Calculated properties

compound, case, method, remark, result
clean (10-10)-oriented GaN surface, "reaction NH3(g) → NH2* + H* (dissociative adsorption; NH2 goes to the Sc atom and H to the N atom) at two bonded surface atoms (bare Sc and bare N), surface supercell of 1.32 nm²", RPBE//r2SCAN+rVV10, r2SCAN+rVV10 missed its lab check on barriers, "Ea (relative to the adsorbed state) 0.74 eV; TS energy vs. separated reactants -0.36 eV; reverse barrier height Eb,rev 0.97 eV"
amorphous oxide with a metal composition of In:Ga:Zn = 3:1:1, "O atom (neighbours Ga at 1.82 Å (which has 4 O), Ga at 1.89 Å (5 O), In at 2.25 Å (6 O)), undefected host, quenched structure no. 7, broadening width 1 eV, energies corrected to reproduce the experimental peak in ZnO", r2SCAN with a full core hole, such values missed their lab check; a learned potential made the glass, "O K-edge absorption onset at a cross section of 0.25 Mb 532.18 eV; normalized first moment of the O K-edge XAS spectrum over 528–548 eV 538.61 eV; E_peak (O K-edge XAS, peak 1 of 3) 534.3 eV; O K-edge XAS peak position (peak 2 of 3) 536.3 eV; oxygen K-edge NEXAFS peak position (3rd peak out of 3) 538.3 eV"
splitting of H2* into 2 H* on Si-terminated NiSi2(111) with Cl precoverage of 7.8 per nm², A = 1.15 nm², rev-vdW-DF2, "this method missed its lab check on clean surfaces' barriers; a stray imaginary mode, so a lower structure may lie near; DFT didn't follow the whole path", "Ea from the adsorbed reactant 1.12 eV; reverse barrier referenced to the products adsorbed separately 0.80 eV; apparent activation barrier, referenced to the gas-phase reactant 1.08 eV"
amorphous HfO2 with 6.7 OH per nm², "Cl atom (in AlCl2; bonded to Al) of the adsorbed product of the step O-H* + AlCl3 → O-AlCl2* + HCl, coverage 0.84 per nm²", HSE06 ΔSCF on r2SCAN+rVV10 geometries, "its lab check passed, but had no case like this; one small patch, and a learned potential made the glass; the product may have lower forms", BE(Cl 2p3/2) relative to E_vac of the surface prior to adsorption (single-line experimental calibration) 203.50 eV